{"compound": "SiC", "space_group": "R3m, rhombohedral", "system": "bismuth atom occupying a silicon lattice site, under +2% of biaxial strain in the (111) plane, 1 in 16", "method": "PBEsol+D3", "remark": "doubtful", "M_tot per cell [μ_B]": 0.155, "largest local spin magnetic moment μ_spin [μ_B]": 0.003}
{"compound": "TaAlO4", "space_group": "Pbcn, orthorhombic", "system": "tungsten atom occupying a tantalum lattice site, 1 in 8", "method": "r2SCAN meta-GGA", "M_tot per cell [μ_B]": 1}
{"compound": "CaRbF3", "space_group": "Pm-3m, cubic", "system": "neutral fluorine monovacancy, 40-atom cell", "method": "r2SCAN+D3(BJ)-ATM", "M_tot per cell [μ_B]": 1, "largest local spin magnetic moment μ_spin [μ_B]": 0.029}
{"compound": "SrMn2O4", "space_group": "C2/c", "system": "neutral Sr vacancy, 28-atom cell", "method": "DFT (PBE)", "M_tot per cell [μ_B]": 0.000, "largest local spin magnetic moment μ_spin [μ_B]": 2.923}
{"compound": "ReNaO4", "space_group": "I41/a, tetragonal", "system": "nitrogen atom occupying an oxygen lattice site, 12.5% N", "method": "SCAN", "M_tot per cell [μ_B]": 1, "largest local spin magnetic moment μ_spin [μ_B]": 0.534}
{"compound": "CrBO3", "space_group": "R-3c", "system": "Fe substituting for Cr, 1 in 8", "method": "r2SCAN meta-GGA", "M_tot per cell [μ_B]": 22, "largest local spin magnetic moment μ_spin [μ_B]": 2.477}
{"compound": "BAl5N6", "space_group": "R3, rhombohedral", "system": "neutral boron monovacancy, 48-atom cell", "method": "r2SCAN meta-GGA", "M_tot per cell [μ_B]": 3, "largest local spin magnetic moment μ_spin [μ_B]": 0.453}
{"compound": "Al2NP", "space_group": "R3m, rhombohedral", "system": "neutral phosphorus monovacancy, 28-atom cell", "method": "SCAN", "M_tot per cell [μ_B]": 1, "largest local spin magnetic moment μ_spin [μ_B]": 0.129}
{"compound": "willemite-II Si3N4", "space_group": "I-43d, cubic", "system": "gallium atom occupying a silicon lattice site, 1 in 12", "method": "PBE+D3(BJ)", "M_tot per cell [μ_B]": 1, "largest local spin magnetic moment μ_spin [μ_B]": 0.112}
{"compound": "rutile HfO2", "space_group": "P42/mnm, tetragonal", "system": "neutral hafnium monovacancy, 24-atom cell", "method": "DFT (PBEsol)", "M_tot per cell [μ_B]": 3.926, "largest local spin magnetic moment μ_spin [μ_B]": 0.590}
{"compound": "VTa3O10", "space_group": "Amm2, orthorhombic", "system": "nitrogen atom occupying an oxygen lattice site (site 2 of 6), 5% N", "method": "DFT (PBE)", "M_tot per cell [μ_B]": 1, "largest local spin magnetic moment μ_spin [μ_B]": 0.673}
{"compound": "GaScCu2O4", "space_group": "P-3m1, trigonal", "system": "cadmium atom occupying a copper lattice site, 12.5% Cd", "method": "PBE0", "remark": "doubtful", "M_tot per cell [μ_B]": 0.500, "largest local spin magnetic moment μ_spin [μ_B]": 0.117}